{"compound": "Sr3Zn2", "space_group": "P4/mbm", "method": "r2SCAN", "remark": "metallic, and in good metals electrons carry most of the heat", "bulk/shear modulus ratio": 2.78, "vl [km s⁻¹]": 2.98, "transverse sound velocity [km s⁻¹]": 1.47, "average acoustic velocity [km s⁻¹]": 1.65, "θD [K]": 150, "amorphous limit of the lattice thermal conductivity [W m⁻¹ K⁻¹]": 0.31}
{"compound": "CoCrFe2", "space_group": "P4/mmm", "method": "r2SCAN", "μ_Cr [μ_B]": -3.02, "μ_Fe [μ_B]": 2.57, "μ_Co [μ_B]": 1.30}
{"compound": "MgNi8Sc3", "space_group": "R3m", "method": "r2SCAN", "ρλ along the worst axis [×10⁻¹⁶ Ω m²]": 15.6}
{"compound": "AgF5Fe", "space_group": "C2/c", "method": "r2SCAN+U", "hull distance [meV per atom]": 19, "density [g/cm^3]": 4.33}
{"compound": "K2SrP4O12", "space_group": "I-4", "method": "HSE06", "calculated direct gap Eg^dir [eV]": 7.70, "bandgap calculated with spin–orbit coupling (SOC) [eV]": 7.63}
{"compound": "NbZn17Zr", "space_group": "R3m", "method": "r2SCAN", "Zr 4d PDOS per atom integrated over occupied states": 3.9, "barycentre of the filled part of the Zr 4d band referenced to the Fermi energy [eV]": -2.01, "Nb 4d PDOS per atom integrated over occupied states": 5.1, "barycentre of the filled part of the Nb 4d band referenced to the Fermi energy [eV]": -1.93, "Zn 3d PDOS per atom integrated over occupied states": 10, "barycentre of the filled part of the Zn 3d band referenced to the Fermi energy [eV]": -8.10}
{"compound": "C14H11ClN2OS", "space_group": "P-1", "method": "HSE06", "calculated direct gap Eg^dir [eV]": 3.41, "bandgap calculated with spin–orbit coupling (SOC) [eV]": 3.38}
{"compound": "Ta3TeI7", "space_group": "P63mc", "method": "HSE06", "calculated direct gap Eg^dir [eV]": 1.21, "bandgap calculated with spin–orbit coupling (SOC) [eV]": 1.12, "calculated minimum direct band gap with spin-orbit coupling [eV]": 1.12}
{"compound": "BHfRh2Ru", "space_group": "P4/mmm", "system": "99Ru Mössbauer spectroscopy", "method": "r2SCAN", "isomeric shift of ruthenium referred to Ru metal [mm/s]": -0.31, "Ru quadrupole interaction eQV_zz [mm/s]": -0.47, "principal EFG component Vzz at the Ru site [×10²¹ V/m²]": -6.10, "EFG asymmetry parameter η at the Ru site": 0.00}
{"compound": "CeY2PuO8", "space_group": "Pmmm", "method": "r2SCAN+U", "minimum Pu–O interatomic distance [Å]": 2.15, "minimum Ce–O interatomic distance [Å]": 2.32, "minimum Y–O interatomic distance [Å]": 2.32}
{"compound": "AuNb12Sn3", "space_group": "Pmmm", "method": "r2SCAN", "dNN(Nb–Nb) [Å]": 2.51, "minimum Nb–Sn interatomic distance [Å]": 2.92, "minimum Nb–Au interatomic distance [Å]": 2.93}
{"compound": "Cs2IrO6Pd", "space_group": "P-3m1", "method": "r2SCAN", "magnitude of the spin contribution to the iridium magnetic moment in the presence of SOC [μ_B]": 1.02, "magnitude of the spin contribution to the oxygen magnetic moment in the presence of SOC [μ_B]": 0.21}